Ti2InN MAX phase by PBEsol → formation energy -1.22 eV per atom